Within r²SCAN+rVV10//rev-vdW-DF2, the reaction Mo(CH2CHCH2)Cp(CO)2* → Mo(CH2CHCH)Cp(CO)2* + H* on Mo(110) precovered with 1.1 (Cp) per nm² (1.75 nm² cell) (remark: the same calculation in rev-vdW-DF2 missed its lab check on clean surfaces' barriers) is found to have an energy of the transition state relative to the gas-phase reactant of -5.10 eV and an energy of the transition state less that on the clean surface, both relative to the gas of -0.26 eV.
Within rev-vdW-DF2, the reaction Ru(PhEt)(chd)* → Ru(cyclo[C(CHCH3)CHCHCHCHCH])(chd)* + H* on Ru(0001) precovered with 10.1 H per nm² (1.59 nm² cell, PhEt: ethylbenzene, chd: 1,3-cyclohexadiene) (remark: this method missed its lab check on clean surfaces' barriers; the search may have missed a lower arrangement of the layer; any barrier to entering the layer is left out) is found to have an energy of the transition state relative to the gas-phase reactant of -1.25 eV.